Simulation summary

Compound & Space group & Case & Method & Remark & Formation energy from the elements [eV/atom] & observed \\
\hline
tetragonal Sr$_2$TiPbO$_6$ & P4/mmm, #123 & - & SCAN & doubtful: it includes the strain energy of another functional's geometry & -2.6 & - \\
hexagonal GaAl$_2$N$_3$ & P6$_3$mc, #186 & - & PW91 & - & -1.3 & - \\
monoclinic VW$_2$MoSi$_8$ & P2/m, #10 & - & WC & doubtful: it includes the strain energy of another functional's geometry & -0.5 & - \\
cubic LiBaTiH$_6$ & F$\bar{4}$3m, #216 & - & PET-OMat-S (machine-learned potential) & - & -0.2 & - \\
monoclinic PtNiRu$_2$ & C2/m, #12 & - & DFT (PBEsol) & - & 0.1 & - \\
orthorhombic SrZrO$_3$ & Amm2, #38 & - & MACE-MPA-0 (machine-learned potential) & - & -3.4 & SrZrO3 (Pnma): formation enthalpy = -1767.3 kJ/mol (298 K) \\
L10 NiFe & P4/mmm & started as P4/mmm & DFT (PBEsol) & doubtful: it includes the strain energy of another functional's geometry & 0.0 & - \\
PbHfMoO6 & F-43m & - & DFT (PBE) & - & -2.3 & - \\
orthorhombic Pd$_5$CoSi$_2$Ge & Amm2, #38 & - & PET-OMat-S (machine-learned potential) & - & -0.6 & - \\
ZrTaSi2 & Pmc21 & - & DFT (PBE) & - & -0.7 & - \\
orthorhombic Ti$_2$VMoSi$_4$ & Pmm2, #25 & - & vdW-DF-cx & - & -0.4 & - \\
Co5Mo3 & R32 & - & PET-OMat-S (machine-learned potential) & - & 0.1 & - \\
tetragonal ordered AgGa$_{0.5}$Al$_{0.5}$S$_2$ & I$\bar{4}$, #82 & - & DFT (PBEsol) & - & -0.6 & - \\
monoclinic PtNi$_3$SiGe$_3$ & Pm, #6 & - & MACE-MPA-0 (machine-learned potential) & - & -0.4 & - \\
RbAu4Cd6 & P-6m2 & - & vdW-DF & doubtful: it includes the strain energy of another functional's geometry & -0.2 & - \\
trigonal In$_2$Ga$_3$AlSb$_6$ & P3m1, #156 & - & rev-vdW-DF2 & - & -0.1 & - \\